Formula	Symmetry	Theory	Result
rhombohedral Bi2MnTe4	R-3m, No. 166	r2SCAN+rVV10	effective mass of electrons in the (001) plane 0.31 mₑ; effective electron mass in the c direction 1.0 mₑ
monoclinic AgTiWO6	C2/c, No. 15	r²SCAN	electron mass 24° off the [101] direction 1.1 mₑ; b-axis electron effective mass 4.3 mₑ; electron mass 9° off the [10−1] direction 4.7 mₑ
triclinic BaSnVF6	P1, No. 1	r2SCAN+U	conduction-band effective mass at 8° to the b direction 0.76 mₑ; electron effective mass at 11° from c* 1.3 mₑ; electron m* at 10° relative to the a axis 4.6 mₑ
orthorhombic Ba2YScS5	Cmc2_1, No. 36	r2SCAN+rVV10	electron effective mass along the a axis 0.36 mₑ; effective electron mass in the c direction 0.51 mₑ; b-axis electron effective mass 1.2 mₑ
hexagonal Na3Bi	P6_3/mmc, No. 194	r2SCAN+rVV10	effective mass of electrons in the (001) plane 0.050 mₑ; effective electron mass in the c direction 0.072 mₑ
orthorhombic MnScGaS4	Pnma, No. 62	r²SCAN	electron effective mass along the a axis 0.59 mₑ; b-axis electron effective mass 0.88 mₑ; effective electron mass in the c direction 4.6 mₑ
tetragonal K2PaUS6	P4/mmm, No. 123	r2SCAN+rVV10	effective mass of electrons in the (001) plane 4.0 mₑ; effective electron mass in the c direction 5.3 mₑ
monoclinic Zr2CoIrAs2	Pm, No. 6	r²SCAN	electron effective mass along the a axis 1.5 mₑ; b-axis electron effective mass 2.6 mₑ; out-of-plane (⊥ ab) electron effective mass m* 17 mₑ
MgMnSe2	P-4m2	r2SCAN+rVV10	effective mass of electrons in the (001) plane 0.70 mₑ; effective electron mass in the c direction 1.0 mₑ
monoclinic C12H22Si2	P2_1/c, No. 14	r2SCAN+rVV10	electron effective mass at 7° from c* 6.9 mₑ; b-axis electron effective mass 8.3 mₑ; electron m* at 7° relative to the a axis 24 mₑ
Ba6RhN2Cl3	C2/m	r2SCAN+rVV10	electron mass 4° off the [101] direction 1.1 mₑ; electron mass 2° off the [10−1] direction 2.2 mₑ; b-axis electron effective mass 4.9 mₑ
monoclinic BaLaAuSe3	P2_1/m, No. 11	r2SCAN+rVV10	b-axis electron effective mass 0.37 mₑ; electron m* at 4° relative to the a axis 0.40 mₑ; electron effective mass at 4° from c* 1.3 mₑ
monoclinic K2Tl2ZnF6	C2/m, No. 12	r²SCAN	electron effective mass along the a axis 0.71 mₑ; b-axis electron effective mass 0.72 mₑ; out-of-plane (⊥ ab) electron effective mass m* 2.1 mₑ
tetragonal Li2TiSiO5	P4/nmm, No. 129	r²SCAN	effective mass of electrons in the (001) plane 2.3 mₑ; effective electron mass in the c direction 8.6 mₑ
rhombohedral Cs2Rb2CdAs2	R-3m, No. 166	r2SCAN+rVV10	effective mass of electrons in the (001) plane 0.29 mₑ; effective electron mass in the c direction 0.31 mₑ
monoclinic LiPr(SO4)2	P2_1/c, No. 14	r²SCAN	b-axis electron effective mass 0.99 mₑ; effective electron mass in the c direction 6.1 mₑ; effective mass of electrons normal to the (100) plane 38 mₑ
rhombohedral Cs2RbMo3F12	R-3m, No. 166	r2SCAN+U	effective mass of electrons in the (001) plane 1.0 mₑ; effective electron mass in the c direction 49 mₑ
rhombohedral Sr7CaIr2O12	R32, No. 155	r²SCAN	effective mass of electrons in the (001) plane 4.2 mₑ; effective electron mass in the c direction 8.8 mₑ
rhombohedral Rb3MnSc3S8	R-3m, No. 166	r2SCAN+rVV10	effective mass of electrons in the (001) plane 0.84 mₑ; effective electron mass in the c direction 5.6 mₑ
TiRuCl6	P31m	r2SCAN+U+rVV10	effective mass of electrons in the (001) plane 13 mₑ; effective electron mass in the c direction 1.4 mₑ
monoclinic Na3Pb2USe6	C2/m, No. 12	r2SCAN+rVV10	effective electron mass at 11° to the a* axis 8.3 mₑ; b-axis electron effective mass 12 mₑ; m_e* (11° from [001]) 12 mₑ
monoclinic BiFeO3	C2/c, No. 15	r2SCAN+U	m_e* (20° from [001]) 2.7 mₑ; b-axis electron effective mass 2.7 mₑ; effective electron mass at 20° to the a* axis 4.5 mₑ
trigonal RbNaGe2As2	P3m1, No. 156	r2SCAN+rVV10	effective mass of electrons in the (001) plane 0.23 mₑ; effective electron mass in the c direction 0.48 mₑ
monoclinic Rb3La2ErSe6	C2/m, No. 12	r2SCAN+rVV10	b-axis electron effective mass 0.58 mₑ; electron m* at 8° relative to the a axis 0.59 mₑ; electron effective mass at 8° from c* 0.70 mₑ